DFT results

- hydroxylated α-cristobalite SiO2(101) (4.9 single silanols/nm²), HfCl4 adsorbed on a full inhibitor layer of (dimethylamino)trimethylsilane (bound by SiMe3(NMe2) + H* → SiC3H9* + C2H7N; 2.5 per nm²), less one molecule per cell,, simulation cell cross-section 1.63 nm²: rev-vdW-DF2//r2SCAN+rVV10 (remark: not checked against measurements) molecular adsorption energy (negative if bound) -0.90 eV
- bare TiN(100), reaction Ru(chd)(CO)3 → C9H7O3Ru* + H* (by C-H scission, on the surface's metal atoms; Ru(chd)(CO)3 = tricarbonyl(1,3-cyclohexadiene)ruthenium) at a full inhibitor layer of aniline (bound by aniline → C6H6N* + ½ H2; 4.5 per nm²), less one molecule per cell,, 1.78 nm² cell, gas at 10 Pa: transition-state theory on r2SCAN+rVV10 (remark: not checked against measurements; from a constrained structure, not a true saddle; with estimated vibrations) log10 of the prefactor of the reaction from the adsorbed state in s⁻¹ (250 °C) 12.3, log10 of the rate constant of the reaction from the adsorbed state in s⁻¹ (250 °C) -9.2
- bare copper(111), reaction [C5H4N]* + Ru(PhEt)(Et-chd) → [C5H4N]Ru(PhEt)* + Et-chd (Ru(PhEt)(Et-chd) = (1-ethyl-1,4-cyclohexadiene)(ethylbenzene)ruthenium) at a full inhibitor layer of pyridine (bound by pyridine → C5H4N* + ½ H2; 4.7 per nm²), less one molecule per cell,, simulation cell cross-section 1.48 nm²: optB88-vdW//r2SCAN+rVV10 (remark: not checked against measurements; from a constrained structure, not a true saddle) transition-state energy (relative to the separated reactants) 1.67 eV, activation barrier (from the adsorbed state) 2.83 eV
- non-crystalline HfO2 with 6.7 surface OH groups per square nanometer, reaction Mo(cht)(CO)3 → Mo(cht)(CO)2* + CO (Mo(cht)(CO)3 = tricarbonyl(cycloheptatriene)molybdenum), A = 1.19 nm², P = 10 Pa: transition-state theory on HSE06-D3(BJ)//r2SCAN+rVV10 (remark: not checked against measurements; one patch of a glass that a learned potential made) Arrhenius activation energy of desorption of the gaseous product (250 °C) 0.17 eV, log10 of the rate constant of desorption of the gaseous product in s⁻¹ (250 °C) 12.3